Computed values

Crystal	Symmetry	Case	Functional	Remark	Result
orthorhombic ordered Sn0.5Ge0.5Se	Pmc2_1	+1% biaxial strain parallel to (001)	DFT-LDA	doubtful	effective mass of electrons 0.29 mₑ
monoclinic Li3 Os4 Si3	C2/m	-	PET-MAD-S 1.6 (machine-learned potential)	-	mean atomic volume 12.1 Å3/atom